Computed values

Hf5ZrS3 [R3] | r2SCAN meta-GGA | D(E) averaged from about 0.2 eV below to about 0.2 eV above E_F: 0.275 states/eV per atom | Voigt–Reuss–Hill shear modulus: 64.89 GPa | Hill Young's modulus E_H: 168.1 GPa | C11: 213.8 GPa | C12: 91.13 GPa | C13: 100.7 GPa
AuPF₆ [No. 15] | DFT-LDA (remark: doubtful: it includes the strain energy of another functional's geometry) | energy relative to the Fm-3m phase: -64.45 meV atom⁻¹